r2SCAN gives the 57Fe nuclear gamma resonance (NGR) spectrum of Nb2Fe5SiB2 (P4/mbm) an average isomer shift relative to α-Fe of -0.02 mm/s.
r²SCAN+rVV10 predicts that the 57Fe nuclear gamma resonance (NGR) spectrum of FeC4O4Br2 (C2) has an average isomer shift relative to α-Fe of -0.08 mm/s.
r2SCAN predicts that the 57Fe Mössbauer spectrum of HfTi4Fe5 (P4/mmm) has an average isomer shift relative to α-Fe of -0.25 mm/s.
r²SCAN+rVV10 predicts that the 57Fe nuclear gamma resonance (NGR) spectrum of C36H36Fe2O2S2Sn (P1) has an average isomer shift relative to α-Fe of 0.41 mm/s.
r2SCAN predicts that the 57Fe nuclear gamma resonance (NGR) spectrum of TaNbFe2Sb2 (Pm) has an average isomer shift relative to α-Fe of 0.02 mm/s.
r2SCAN predicts that the 57Fe nuclear gamma resonance (NGR) spectrum of ErFe4Al9Si6 (P42/nmc) has an average isomer shift relative to α-Fe of 0.12 mm/s.
r²SCAN+rVV10 predicts that the 57Fe nuclear gamma resonance (NGR) spectrum of Rb2Fe2I7 (Cm) has an average isomer shift relative to α-Fe of 0.44 mm/s.
r2SCAN gives the 57Fe nuclear gamma resonance (NGR) spectrum of HfTi5Fe6 (Cmmm) an average isomer shift relative to α-Fe of -0.25 mm/s.